Computed values

Al2Cu in I4/mcm, No. 140, Y-on-Al substitution (YAl), Δμ_i ≤ 0 and vacancy E_f ≥ 0 as the only bounds on the rich limits, no limits from other compounds / PBEsol on r2SCAN geometries (remark: not checked against measurements) / solution energy (Cu-rich, Y from bulk Y): -0.79 eV / solution energy (Al-rich, Y from bulk Y): -0.53 eV
VN in P-6m2, No. 187, Y-on-vanadium substitution (Y(V)), Δμ_i ≤ 0 and vacancy E_f ≥ 0 as the only bounds on the rich limits, no limits from other compounds / r²SCAN (remark: not checked against measurements; a structure wasn't relaxed in its final electronic state) / solution energy (V-rich, Y from bulk Y): 3.80 eV / solution energy (N-rich, Y from bulk Y): 1.09 eV
W2C in P-31m, No. 162, oxygen trapped by the carbon vacancy, most favorable of the nonequivalent C sites, O surrounded by 4 W and 2 C, counting the cost of creating the vacancy, chemical potentials of O from gaseous O2 and of C from its elemental phase / r²SCAN (remark: not checked against measurements) / solution energy (without zero-point energy): -1.11 eV / solution energy (with zero-point energy): -1.04 eV
NbSi2 in P6222, O trapped at a vacancy of Nb, O next to 3 Si, including the vacancy's formation, O taken from O2 gas, removed Nb referred to the pure element / RPBE on rescaled r2SCAN geometries (remark: not checked against measurements) / solution energy (without zero-point energy): 2.15 eV / solution energy (with zero-point energy from r2SCAN): 2.18 eV
Ta2N in P-31m, No. 162, Ir-on-Ta substitution (IrTa), Δμ_i ≤ 0 and vacancy E_f ≥ 0 as the only bounds on the rich limits, no limits from other compounds / RPBE on r2SCAN geometries (remark: not checked against measurements) / solution energy (Ta-rich, Ir from bulk Ir): 2.46 eV / solution energy (N-rich, Ir from bulk Ir): 1.28 eV
single Ag impurity in porous organosilicate glass (SiCOH) with methyl groups numbering two-thirds of the Si atoms, in charge state +1, E_F = (E_VBM + E_CBM)/2, averaged over the most favourable site per cell / DD-PBE0 on r2SCAN geometries (remark: not checked against measurements; the glass is a bond-switching model) / solution energy (against a free Ag atom): -1.35 eV
amorphous SiO2 with one OH group to six Si, containing one interstitial Ag atom, in charge state +2, E_F = (E_VBM + E_CBM)/2, averaged over the most favourable site per cell / HSE06 on r2SCAN geometries (remark: not checked against measurements; the glass is a bond-switching model; an electronic state is unsure; this method may prefer other sites) / solution energy (against a free Ag atom): 2.75 eV
interstitial Sr atom in sp²-bonded a-BN, charge state 0, averaged over the lowest-energy site in each cell / HSE06 on r2SCAN geometries (remark: not checked against measurements; the glass is a bond-switching model; the glass settled further in some cells) / solution energy (against a free Sr atom): -3.57 eV
AlNi in Pm-3m, No. 221, Sc-on-Ni substitution (ScNi), Δμ_i ≤ 0 and vacancy E_f ≥ 0 as the only bounds on the rich limits, no limits from other compounds / RPBE on r2SCAN geometries (remark: not checked against measurements) / solution energy (Ni-rich, Sc from bulk Sc): 1.99 eV / solution energy (Al-rich, Sc from bulk Sc): 0.95 eV
single interstitial Ni atom in a-AlN, in charge state -1, E_F = (E_VBM + E_CBM)/2, averaged over the most favourable site per cell / r2SCAN+rVV10 on r2SCAN geometries (remark: not checked against measurements; a learned potential made the glass; charge or spin leaves the guest in some cells) / solution energy (against bulk Ni): 1.97 eV / solution energy (against a free Ni atom): -2.88 eV
WSi2 in I4/mmm, interstitial N, most stable site, N next to 2 Si and 2 W, N taken from N2 gas / RPBE on rescaled r2SCAN geometries (remark: not checked against measurements) / solution energy (without zero-point energy): 3.24 eV / solution energy (with zero-point energy from r2SCAN): 3.29 eV
Al2Au in Fm-3m, No. 225, W-on-Al substitution (WAl), Δμ_i ≤ 0 and vacancy E_f ≥ 0 as the only bounds on the rich limits, no limits from other compounds / RPBE on r2SCAN geometries (remark: not checked against measurements) / solution energy (Au-rich, W from bulk W): 2.61 eV / solution energy (Al-rich, W from bulk W): 3.24 eV
Sn_i in Si-rich a-SiN:H with 13 at.% H, charge state 0, averaged over the lowest-energy site in each cell / HSE06 on r2SCAN geometries (remark: not checked against measurements; the glass is a bond-switching model) / solution energy (against a free Sn atom): -1.32 eV
Ti5Si3 in P63/mcm, No. 193, Be in an interstitial position (Be(i)) / PBEsol on r2SCAN geometries (remark: not checked against measurements) / solution energy (against bulk Be): 0.74 eV
TiAl3 in I4/mmm, Cr on Al's site, the lowest of the inequivalent sites, rich limits set by the pure elements or spontaneous vacancies, ignoring other compounds / optB86b-vdW on r2SCAN geometries (remark: not checked against measurements) / solution energy (Ti-rich, Cr from bulk Cr): 1.01 eV / solution energy (Al-rich, Cr from bulk Cr): 1.55 eV
Ti2N in P42/mnm, No. 136, bromine trapped by the nitrogen vacancy, Br coordinated by 6 Ti, vacancy formation energy included, Br referenced to Br2 gas and removed N to elemental N / PBEsol on rescaled r2SCAN geometries (remark: not checked against measurements) / solution energy (without zero-point energy): 6.26 eV / solution energy (with zero-point energy from r2SCAN): 6.31 eV